Simulation summary

Within r2SCAN, an O vacancy near the amorphous SiO2/β-Ga2O3(010) interface (a-SiO2 side, 0.4 Å from interface 1, local coordination 2 Ga + 1 Si) (remark: one site in one model; shallow levels aren't counted) is found to have a stable charge with the Fermi level at the VBM of β-Ga2O3 of 2 e and a most stable charge state q with Fermi level at the conduction-band minimum of β-Ga2O3 of 0.00 e.